{"compound": "CuPtSb", "space_group": "Cmce", "system": "(110) slab, film thickness 9.8 Å", "method": "HSE06", "E_vac − EF [eV]": 4.55}
{"compound": "Ti4Ag3", "space_group": "I4/mmm", "system": "(110) slab, film thickness 4.1 Å", "method": "r²SCAN+rVV10", "E_vac − EF [eV]": 3.88}
{"compound": "Au2ZnAl2", "space_group": "Pmmn", "system": "(100) slab, film thickness 10.7 Å", "method": "PBEsol", "E_vac − EF [eV]": 4.70}
{"compound": "YScPd2", "system": "(110) slab, ~7 Å thick", "method": "HSE06", "E_vac − EF [eV]": 3.40}
{"compound": "HfTi2Al2", "system": "(100) slab, film thickness ~7 Å, plane indexed on the ordered lattice", "method": "PBEsol", "E_vac − EF [eV]": 3.95}
{"compound": "HfMn4As2", "space_group": "P4_2/mnm", "system": "(001) slab, film thickness 9.4 Å", "method": "r²SCAN", "remark": "doubtful", "E_vac − EF [eV]": 4.25}
{"compound": "BaMgCu", "space_group": "P4/nmm", "system": "(100) slab, film thickness 10.8 Å", "method": "r²SCAN", "E_vac − EF [eV]": 2.85}
{"compound": "WRh5", "space_group": "P-62m", "system": "(10-10) surface, 4.1 Å film", "method": "r²SCAN+D3(BJ)-ATM+SOC", "E_vac − EF [eV]": 4.28}
{"compound": "SrPd2Sb2", "space_group": "P4/nmm", "system": "(100) slab, film thickness 9.3 Å", "method": "r²SCAN", "E_vac − EF [eV]": 3.99}
{"compound": "La4AuAg2Ga", "space_group": "R-3m", "system": "(10-10) slab, film thickness 6.1 Å", "method": "HSE06", "E_vac − EF [eV]": 3.00}
{"compound": "In2GaV3C3Ge3", "system": "freestanding sheet", "method": "r²SCAN", "remark": "doubtful", "E_vac − EF [eV]": 3.98}
{"compound": "Y2InN", "space_group": "Cmcm", "system": "(001) surface, 9.6 Å film", "method": "HSE06", "E_vac − EF [eV]": 2.97}
{"compound": "Hf4TiC5", "system": "(100) film, about 7 Å thick ({310} on the underlying cubic axes)", "method": "SOGGA", "E_vac − EF [eV]": 3.55}
{"compound": "Y2C", "system": "(10-11) slab, ≈9 Å thick, Y → Sc substitution at the outermost Y sites", "method": "HSE06", "E_vac − EF [eV]": 2.93}
{"compound": "ScPdAg", "space_group": "Cmcm", "system": "(010) slab, film thickness 13.7 Å", "method": "vdW-DF-cx", "E_vac − EF [eV]": 3.74}
{"compound": "TiPdSi", "space_group": "Pnma", "system": "(010) slab, film thickness 5.6 Å", "method": "r²SCAN+D3(BJ)", "E_vac − EF [eV]": 4.51}